Within MS-B86bl, CuPdSr2N in P4/mmm, No. 123 is found to have a ΔH_f of -0.31 eV per atom.

Measurements on HgF2 (Fm-3m) find a formation enthalpy of -405 kJ/mol (298 K). Within HSE06, cubic mercuric fluoride is found to have a ΔH_f of -1.49 eV per atom.

SnCdNa2Te4 in I-4, No. 82 was studied in MACE-MPA-0 (machine-learned potential), where its ΔH_f equals -0.55 eV per atom.

CdZn2Ti3 in Cmmm, No. 65 was studied in r2SCAN, where its ΔH_f equals -0.17 eV per atom.

PtPdSr2H8 in C2/m, No. 12 was studied in LAK (remark: doubtful: it includes the strain energy of another functional's geometry), where its ΔH_f equals -0.57 eV per atom.

Within TPSS, AlCo3Zr2 in R-3m, No. 166 (remark: doubtful: it includes the strain energy of another functional's geometry) is found to have a ΔH_f of -0.43 eV per atom.

ZnFe in Pm-3m, No. 221 was studied in r2SCAN, where its ΔH_f equals 0.13 eV per atom.

Hf2CS MAX phase was studied in LDA, where its ΔH_f equals -1.54 eV per atom.

InWHf2 in P4/mmm, No. 123 was studied in vdW-DF3-opt2, where its ΔH_f equals -0.15 eV per atom.

Mo2TaS5Se in P3m1, No. 156 was studied in LDA (remark: doubtful: it includes the strain energy of another functional's geometry), where its ΔH_f equals -1.07 eV per atom.

ZrTiZn in I4mm was studied in PBEsol, where its ΔH_f equals -0.15 eV per atom.

GaNi6As in P4/mmm, No. 123 was studied in r2SCAN, where its ΔH_f equals -0.22 eV per atom.

Within HSE06, ZrTi2MoGe2 in P4mm (remark: doubtful: it includes the strain energy of another functional's geometry) is found to have a ΔH_f of -0.52 eV per atom.

PdCoMn4Ti6 in I4/mmm, No. 139 was studied in PBEsol, where its ΔH_f equals -0.40 eV per atom.

AlVNb6 in Pm-3, No. 200 was studied in r2SCAN+D3(BJ)+SOC, where its ΔH_f equals -0.12 eV per atom.

Within SG4, Pt2Hf2Se7Te in Pm, No. 6 (remark: doubtful: it includes the strain energy of another functional's geometry) is found to have a ΔH_f of -0.76 eV per atom.